- Si0.5Ge0.5(100)(2×1) with two H per dimer (one on each atom), etch step (*Ge)(*Si)(*SiH)GeH + Cl2(g) → (*Ge)(*SiH)GeHCl + *SiCl (Cl2 breaking the Ge-Si back bond), at the Ge initially bonded to H (1.54 Å), Si (2.40 Å), Si (2.46 Å) and Ge (2.44 Å), breaking its 2.40 Å bond, 1.22 nm² cell: HSE06-D3(BJ)//r2SCAN+rVV10 (remark: its k-points omit Γ, so the gap may be too wide; one random arrangement of the alloy) theoretical gap of the thin slab with its surface states (before the step) 2.07 eV, highest occupied level of the slab (before the step, relative to vacuum) -5.26 eV, lowest unoccupied level of the slab (before the step, relative to vacuum) -3.19 eV, theoretical gap of the thin slab with its surface states (after the step, with any gaseous product gone) 2.10 eV, highest occupied level of the slab (after the step, with any gaseous product gone, relative to vacuum) -5.74 eV, lowest unoccupied level of the slab (after the step, with any gaseous product gone, relative to vacuum) -3.64 eV
- wurtzite-phase ZnO (10-10) surface without adsorbates, etch step CH2F2(g) → CH2F (on 1 O and 1 Zn) + F (on 1 Zn), with the surface's Zn-O formed, and Zn-O parted (CH2F2 breaking its C-F bond), lateral cell size: 1.34 nm²: HSE06-D3(BJ)//r2SCAN+rVV10 theoretical gap of the thin slab with its surface states (before the step) 2.51 eV, highest occupied level of the slab (before the step, relative to vacuum) -6.72 eV, lowest unoccupied level of the slab (before the step, relative to vacuum) -4.21 eV, theoretical gap of the thin slab with its surface states (at the transition state) 2.53 eV, theoretical gap of the thin slab with its surface states (with the products adsorbed) 2.56 eV
- hydroxylated monoclinic HfO2(-111), with 2.3 terminal OH and 2.3 bridging OH per nm², reaction O-H* + AlBr3 → O-AlBr2* + HBr (first ligand exchange), computational cell spanning 1.31 nm^2: r2SCAN+rVV10 theoretical gap of the thin slab with its surface states (before the step) 4.84 eV
- β-Si3N4(0001) with 6.0 NH2 and 6.0 NH per nm², reaction N-H* + ZnMe2 → N-ZnMe* + CH4 (first ligand exchange), 1.50 nm² cell: HSE06-D3(BJ)//r2SCAN+rVV10 theoretical gap of the thin slab with its surface states (before the step) 4.14 eV, highest occupied level of the slab (before the step, relative to vacuum) -4.86 eV, lowest unoccupied level of the slab (before the step, relative to vacuum) -0.73 eV, theoretical gap of the thin slab with its surface states (at the transition state) 4.34 eV, theoretical gap of the thin slab with its surface states (after the step, with any gaseous product gone) 4.13 eV, highest occupied level of the slab (after the step, with any gaseous product gone, relative to vacuum) -4.98 eV
- 4H-SiC(0001) surface with each topmost Si atom terminated by one H atom, etch step (*C)3SiH + H2O2(g) → (*C)2SiH(OH) + *C(OH) (H2O2 breaking the Si-C back bond), lateral cell size: 0.98 nm²: HSE06-D3(BJ)//r2SCAN+rVV10 (remark: on the hexagonally stacked one of this polytype's two terraces) theoretical gap of the thin slab with its surface states (before the step) 3.44 eV, highest occupied level of the slab (before the step, relative to vacuum) -6.51 eV, lowest unoccupied level of the slab (before the step, relative to vacuum) -3.07 eV
- Si(100)-(2×1):H with one H per dimer atom, etch step H2O2(g) → H2O (near the surface, with no covalent bond to it) + O (on the site's neighbour Si and a further Si), with the surface's Si-Si parted (the first reaction of H2O2 near the Si-Si back bond of (*Si)2(*SiH)SiH; biaxially strained by -2%), lateral cell size: 1.14 nm²: HSE06-D3(BJ)//r2SCAN+rVV10 (remark: a structure isn't fully relaxed; its k-points omit Γ, so the gap may be too wide) theoretical gap of the thin slab with its surface states (with the products adsorbed) 0.73 eV
- bare C-type (bixbyite) In2O3(111), etch step *OH + *OH → *O + H2O(g) (H2O forming from OH and a neighbouring OH; once the site has reacted with 2 HF), lateral cell size: 1.78 nm²: HSE06-D3(BJ)//r2SCAN+rVV10 (remark: the initial surface may have a lower form) theoretical gap of the thin slab with its surface states (before the step) 2.35 eV, highest occupied level of the slab (before the step, relative to vacuum) -6.97 eV, lowest unoccupied level of the slab (before the step, relative to vacuum) -4.62 eV
- bare GaP(110), reaction As(CH3)3(g) → As(CH3)2* + CH3* (dissociative adsorption; As(CH3)2 goes to the P atom and CH3 to the Ga atom) at two bonded surface atoms (bare Ga and bare P), computational cell spanning 1.25 nm^2: HSE06-D3(BJ)//r2SCAN+rVV10 (remark: its k-points omit Γ, so the gap may be too wide) theoretical gap of the thin slab with its surface states (before the step) 2.34 eV, highest occupied level of the slab (before the step, relative to vacuum) -6.03 eV, lowest unoccupied level of the slab (before the step, relative to vacuum) -3.69 eV, theoretical gap of the thin slab with its surface states (at the transition state) 1.41 eV, theoretical gap of the thin slab with its surface states (with the products adsorbed) 2.35 eV